Computed values

crystal  symmetry  case  theory  remark  result  expt.
3C-silicon carbide  -  uniaxial [001] strain of -1.5%  GGA-PBE  -  hole effective mass m_h* harmonically averaged over directions 0.490 m₀; strain-induced change in total energy 2.359 meV atom⁻¹; uniaxial stress σ (positive in tension) -4.688 GPa  unstrained SiC (3C, F-43m): hole mass 0.45 m_e
β-NiMn  -  -  GGA-PBE  -  net magnetization 2.18 μB/atom  -
Mg4SeTe3  P3m1, #156  -  GGA-PBE  -  D_calc 3.575 g/cc; mean nearest-neighbour (NN) spacing 2.727 Å; length of lattice vector a 4.519 Å; lattice constant c 14.68 Å; average of the 4 shortest interatomic distances from the Mg site 2.765 Å  -
BAl3P2As2  Pmm2, #25  -  GGA-PBEsol  doubtful  m_e* 0.36 m₀  -
elpasolite Cs2KInF6  -  -  GGA-PBE  -  m_e* 0.57 m₀  -
In2Ga2N3As  Pm, #6  uniaxial [100] strain of -1.5%  GFN1-xTB (tight binding)  -  strain-induced change in total energy 1.167 meV atom⁻¹; uniaxial stress σ (positive in tension) -1.519 GPa  -
In2GaAl2Sb5  R3m, #160  -  PBE+D3  -  average volume per atom 32.3 Å3/atom  -
Sc5InN6  Cmmm, #65  +2% (100) biaxial strain, out-of-plane dimension fixed  AM05  -  m_e* 0.26 m₀  -
InBP2  R3m, #160  P = 3 GPa  GGA-PBEsol  -  ΔV/V -3.507 %  -
Janus SnSSe  P3m1, #156  P = 0.5 GPa  PBE+D3(BJ)  doubtful  static dielectric constant ε_0 18.8  -
HfTiVN3  P3m1, #156  -  GGA-PBEsol  -  DOS near E_F (about ±0.2 eV) 0.486 states/eV per atom  -
Li2TaNbO6  C2, #5  -  r²SCAN  -  average volume per atom 12.0 Å3/atom  -